Simulation summary

r2SCAN meta-GGA gives BeHgGeSe4 in I-4, #82 an electron effective mass m* of 0.14 m_0. r2SCAN meta-GGA predicts that a 2D sheet of plutonium triiodide has an ionization potential (IP) of 5.64 eV. N12 gives niobium nickel platinum silicide (Nb4Ni3PtSi8) in I-42m, #121 (remark: doubtful: it includes the strain energy of another functional's geometry) a formation enthalpy of -0.79 eV atom⁻¹. DFT (PBEsol) predicts that cobalt nickel vanadium phosphide (CoNiV2P4) in P-3m1, #164 has a formation enthalpy of -0.74 eV atom⁻¹.